| formula | case | method | remark | minimum Rh–Rh bond length [Å] | length of the longest rhodium–rhodium bond [Å] | r(Rh_surf–Cl_ads) [Å] |
|---|---|---|---|---|---|---|
| clean Rh(111) surface | surface Rh atom (bonded to 9 Rh, and to Cl of the adsorbate; level with the adsorbate-free surface's top heavy atom; one of 3 alike) beside intact adsorbed SiCl4, coverage 1.01 × 10¹⁴ cm⁻² | r2SCAN+rVV10 | at best metastable, as a reacted form is lower | 2.67 | 2.72 | 2.77 |